GGA-PBEsol predicts that CaFe2Si2 [I4/mmm] has a V/N of 14.8 Å3/atom.
GGA-PBEsol gives a (110)-oriented tetragonal Au$_3$Ag$_2$ surface [I4/mmm, No. 139] (8.1 Å thin film) a surface energy per unit area of 1.18 J/m².
MACE-MPA-0 (machine-learned potential) predicts that monoclinic Ta$_3$W$_2$Mo [P2/m, No. 10] has a ΔE$_f$ of -0.07 eV per atom.
GGA-PBEsol predicts that triclinic Zr$_3$Ta$_4$C$_7$ [P$\bar{1}$, No. 2] has a mean density of states in a window of roughly ±0.4 eV centred on E$_F$ of 0.271 states/eV per atom.
r²SCAN predicts that monoclinic NbMoCr$_3$C$_2$ [Cm, No. 8] has an aggregate shear-wave velocity V$_S$ of 4.105 km s⁻¹ and a θ$_D$ from elastic constants of 619.3 K.
r²SCAN gives monoclinic CdGa$_4$P$_4$S [Cm, No. 8] a harmonic mean of the directional hole effective masses of 0.263 m0.
PET-MAD-S 1.6 (machine-learned potential) gives orthorhombic Pb$_2$Ge$_5$Se$_5$Te$_2$ [Imm2, No. 44] a ΔE$_f$ of -0.22 eV per atom.
r²SCAN predicts that the point defect H$_{\mathrm{i}}^{0}$ in orthorhombic Ca$_2$GaAl [Cmcm, No. 63] (32-site supercell) has a largest displacement of a host atom of 0.130 angstrom.
r²SCAN predicts that Ti substituting for Al (site 4 of 5) in In3Al5P8 [R3m] (1 in 20) has a lattice parameter along the a axis of 3.990 angstrom, a c-axis length of 78.26 angstrom, a mean dopant–neighbour distance over the 4 closest atoms of 2.452 angstrom and a per-atom volume change ΔV/V$_0$ of 0.350 %.
BLYP predicts that the (010) surface of MgCd5Te6 [Cm] (13.7 Å film) has an EA of 3.63 eV.
DFT-LDA gives triclinic AuAsS$_4$ [P$\bar{1}$, No. 2] a computed largest gap near E$_F$ of 0.832 eV and a computed energy separation between the highest filled and lowest empty states of 0.832 eV.
HSE06+D3(BJ) gives Te substituting for S (site 4 of 4) in TaPt3S4Se4 [P3m1] (1 in 12) a ΔE$_{sub}$ of 1.06 eV.